{"compound": "LaScAl2", "space_group": "P4/mmm", "method": "BEEF-vdW", "E_f [eV per atom]": -0.4}
{"compound": "NbNi5", "space_group": "Cmmm", "method": "r2SCAN meta-GGA", "density of states within about 0.2 eV of the Fermi energy [states/eV per atom]": 0.837}